Simulation summary

the 4H polytype of SiC (P6₃mc) with oxygen substituted for 6.25% of its silicon atoms (3.0×10²¹ dopants per cm³) (ordered neutral k-site dopants, 4 C neighbors, undoped-host lattice (r2SCAN), site sym. m, w/o SOC) was studied in DFT (r2SCAN) (remark: not checked against measurements; the structure may be peculiar to so small a cell; another form is close in energy, and other methods may prefer it), where its shift of the conduction band edge on doping (aligned at the host's cores) equals 0.284 eV, its spectral weight kept by the conduction band edge equals 81 % and its share of the conduction band edge on O equals 2.0 %.
Within DFT (r2SCAN), CdTe (F-43m) with Sb on 1.56% of the Te sites (2.3×10²⁰ cm⁻³) (periodic array of neutral dopants, at the undoped r2SCAN+rVV10 lattice, no spin-orbit coupling) (remark: not checked against measurements; its carriers are neither clearly free nor bound) is found to have a shift of the conduction band edge on doping (aligned at the host's cores) of 0.028 eV, a spectral weight kept by the conduction band edge of 100 % and a share of the conduction band edge on Sb of 0.7 %.